Calculations on SbICl4 (P1) with r²SCAN+rVV10 shifted to the HSE06 gap yield a refractive index at 589 nm for light polarized at 3° to a of 1.31, a n (λ = 589 nm, E at 42° to c) of 1.84 and a refractive index n at 52° from [010] (λ = 589 nm) of 1.90.
With r²SCAN shifted to the HSE06 gap, we obtain for Na5SbO5 (C2/c) a refractive index for 589 nm light polarised parallel to the b-axis of 1.65, a refractive index at 589 nm for light polarized at 51° to a of 1.70 and a n (λ = 589 nm, E at 33° to c) of 1.71.